{"compound": "Sc3InS", "space_group": "Pm-3m", "method": "r²SCAN", "N(E) within ~0.2 eV of EF [states/eV per atom]": 0.521, "isotropically averaged Drude plasma energy [eV]": 2.878, "mean ρ0 × λ over crystal directions [10⁻¹⁶ Ω m²]": 23.10}
{"compound": "Hf2GeN", "space_group": "P63/mmc", "system": "+2.4% biaxial strain in the (0001) plane, other dimensions held", "method": "PBEsol", "N(E) within ~0.2 eV of EF [states/eV per atom]": 0.373, "E_strained − E_unstrained [meV atom⁻¹]": 19.19, "average of the two in-plane principal stresses (tension taken as positive) [GPa]": 8.127}
{"compound": "Pd3Zn", "space_group": "Pm-3m", "method": "HSE12", "N(E) within ~0.2 eV of EF [states/eV per atom]": 0.664, "mean Fermi velocity ⟨vF⟩ [10⁵ m/s]": 5.018}
{"compound": "trigonal GaB₅P₆", "space_group": "P31m", "method": "HSE06", "theoretical E_gap [eV]": 1.70}
{"compound": "tetragonal Nb₃Ta₂Ti", "space_group": "P4/mmm", "method": "HSE06", "B0 [GPa]": 171}
{"compound": "triclinic InLi₂RbBrCl₅", "space_group": "P1", "method": "r²SCAN", "mean bond length at the Br site for 3-fold coordination [Å]": 2.745}
{"compound": "rhombohedral BFO", "system": "(0001) in-plane biaxial strain of -2%", "method": "HSE06", "remark": "without LO-TO splitting", "highest-frequency Γ mode without LO–TO splitting [cm⁻¹]": 700, "experiment": "unstrained BiFeO3 (rhombohedral R3c): highest zone-centre phonon 525 cm⁻¹ (bulk sample, E mode, Raman spectroscopy)"}
{"compound": "triclinic GaCu₂BTeSe₃", "space_group": "P1", "method": "HSE06", "enthalpy of formation [eV per atom]": -0.35}